compound & symmetry & case & functional & remark & result \\
\hline
cubic perovskite BaMoO$_{3}$ & Pm-3m, cubic & Te$_{Mo}$, dopant: Te, 12.5% & OFR2 & doubtful: the cell's symmetry or starting geometry may have kept it from a lower structure & density of states N(E) averaged over approximately E$_{F}$ ± 0.4 eV 0.372 states/eV per atom \\
YCu4Zn2 & I4/mmm & - & TM & - & density of states N(E) averaged over approximately E$_{F}$ ± 0.4 eV 0.426 states/eV per atom \\
(110) Mo4 Ta5 V1 surface & P4/mmm, tetragonal & 9.0 Å thick & HSE06 hybrid DFT & - & E$_{vac}$ − E$_{F}$ 4.76 eV \\
(10-11) Pd2 Sn1 Ti2 surface & R-3m, rhombohedral & 3.7 Å thick & DFT (PBEsol) & - & density of states N(E) averaged over approximately E$_{F}$ ± 0.2 eV 1.293 states/eV per atom; spin polarisation of the electronic states near the Fermi level 24.45 %; maximum atom-resolved spin moment 0.248 μB \\
TiRh & - & (001) film, about 8 Å thick & DFT-LDA & - & calculated energy gap 0.00 eV \\
Se1 Te1 Tl1 Y1 & R3m, rhombohedral & - & HISS & - & calculated max. energy gap near E$_{F}$ 1.680 eV; calculated HOMO-LUMO gap 1.680 eV \\
(110) Nb1 Si6 W2 surface & I4/mmm, tetragonal & 9.1 Å thick & TM & - & density of states N(E) averaged over approximately E$_{F}$ ± 0.2 eV 0.551 states/eV per atom \\
Ir6 Mo1 V1 & P-6m2, hexagonal & neutral Vac$_{Ir}$ (site 1 of 2), 24-atom supercell, referenced to the pure elements & r2SCAN+SOC & doubtful: it includes the strain energy of another functional's geometry & defect formation energy 2.68 eV \\